crystal	space group	theory	result
Al2InTlCl8	No. 148	r2SCAN+rVV10	calculated least direct gap 4.57 eV; calculated band gap with spin-orbit coupling 4.10 eV
Ga6RuNi5	No. 65	r²SCAN	plasma frequency 4.78 eV; rms Fermi velocity 5.04 ×10⁵ m/s; resistivity times mean free path 11.7 ×10⁻¹⁶ Ω m²; lowest plasma frequency 4.37 eV; highest plasma frequency 5.46 eV; resistivity times mean free path along best axis 9.55 ×10⁻¹⁶ Ω m²